First-principles data

When trigonal InBN$_2$ in No. 156 is calculated with r2SCAN+rVV10, the volume is 13.1 Å³/atom. We ran HSE06 on BeCN2 in I-42d (-0.75% biaxial strain in the (001) plane) and found that its volume is 9.4 Å³/atom. When monoclinic AlTa$_3$C$_4$ in No. 12 is calculated with MACE-MPA-0 (machine-learned potential), the volume is 10.9 Å³/atom. We ran MACE-MPA-0 (machine-learned potential) on tetragonal GeMg$_4$O$_5$ in No. 139 (P = 5 GPa) and found that its volume is 10.4 Å³/atom. When orthorhombic AgZn$_5$ in No. 65 is calculated with HSE06, the volume is 15.3 Å³/atom. When tetragonal Ti$_6$MnCo in No. 139 (P = 3 GPa) is calculated with SevenNet-0 (machine-learned potential), the volume is 15.2 Å³/atom. We ran PBEsol on CaTiAs2O8 in C2/m and found that its volume is 13.2 Å³/atom. We ran SevenNet-l3i5 (machine-learned potential) on tetragonal calcium hydride fluoride in No. 129 and found that its volume is 13.7 Å³/atom. When tetragonal ordered Ta$_{0.5}$Nb$_{0.5}$Zn$_2$Tl in No. 123 (-1% (110) biaxial strain) is calculated with r2SCAN, the volume is 16.9 Å³/atom. We ran HSE06 on CsCuAs in C2/m and found that its volume is 32.1 Å³/atom. When Rb5CuO2Te in P4/mmm is calculated with r2SCAN, the volume is 32.9 Å³/atom. We ran PBEsol on monoclinic MoRu$_2$ in No. 12 (+1% [100] uniaxial strain) and found that its volume is 14.0 Å³/atom.